Calculated properties

We ran r2SCAN+SOC on Hf(Ti)[0] (site 1 of 4) in trigonal Hf1 N6 Ti4 Zr1 (P3m1) (48-atom host supercell) and found that its mean density of states in a window of roughly ±0.4 eV centred on EF is 0.387 states/eV per atom. When Sb(Pt) (6-fold site) in tetragonal Pt3 Se4 (I4₁/amd) (1/12 substitution) is calculated with TM, the mean density of states in a window of roughly ±0.4 eV centred on EF is 0.385 states/eV per atom. When Sn(In) (site 1 of 3) in trigonal Au1 Bi1 In1 (P3m1) (1/12 substitution) is calculated with PBEsol, the mean density of states in a window of roughly ±0.4 eV centred on EF is 0.388 states/eV per atom. When a neutral La vacancy in LaAuSi (P63mc) (24-atom cell) is calculated with PBEsol, the mean density of states in a window of roughly ±0.4 eV centred on EF is 0.645 states/eV per atom. When Bi(Ti) in rhombohedral Ni4 Ti3 (R-3) (1/12 substitution) is calculated with LDA (remark: doubtful: the cells may differ in a second way, such as a distortion that only some of them made, so their differences needn't come from the stated change), the mean density of states in a window of roughly ±0.4 eV centred on EF is 0.780 states/eV per atom. We ran PBEsol on Auᵢ[0] in hexagonal As2 Au1 Ba2 Ni1 (P-6m2) (24-atom host supercell) (remark: doubtful: a label or description may not fit the structure that was computed) and found that its mean density of states in a window of roughly ±0.4 eV centred on EF is 0.382 states/eV per atom. We ran HSE06 on a neutral C interstitial in VPd6Sb (P4/mmm) (32-atom cell) and found that its mean density of states in a window of roughly ±0.4 eV centred on EF is 0.356 states/eV per atom, its spin polarisation of the electronic states near the Fermi level is 22.26 %, its net spin magnetic moment per cell is 7.631 μ_B and its highest spin magnetic moment among all atomic sites is 2.019 μ_B. We ran r2SCAN on Co(Pd) in tetragonal In1 Pd1 Ti2 (P4/mmm) (1/8 substitution) and found that its mean density of states in a window of roughly ±0.4 eV centred on EF is 0.783 states/eV per atom, its spin polarisation of the electronic states near the Fermi level is -3.83 %, its net spin magnetic moment per cell is 0.639 μ_B and its highest spin magnetic moment among all atomic sites is 1.538 μ_B.